crystal & system & theory & remark & result \\
\hline
loss of Cl⁻ from AlOCl2 on gas-phase electron attachment to leave neutral AlOCl & - & r²SCAN-D4//ωB97X-D3(BJ) & not checked against measurements & thermochemical threshold energy at 0 K -0.20 eV \\
amorphous 3:1:1 indium-gallium-zinc oxide & Zn atom (bonded to 3 O; to 4 O without the defect; 3.14 Å from the defect) at interstitial H (charge -1; as a hydroxyl; nearest metals In at 2.7 Å, In at 2.8 Å, In at 2.9 Å, In at 3.0 Å and Zn at 3.1 Å) & HSE06 on r²SCAN geometries & such values missed their lab check; a learned potential made the glass; metals trap two of the electrons, and in HSE06 such forms are almost never as stable as charge +1; includes a lasting rearrangement of the glass & quadrupole coupling C_Q of ⁶⁷Zn 28.4 MHz \\